4H(b)-TaSe₂, Ru atom occupying a Ta lattice site (site 2 of 2), site fraction 1/12 / vdW-DF3-opt1 / ΔE_sub 0.77 eV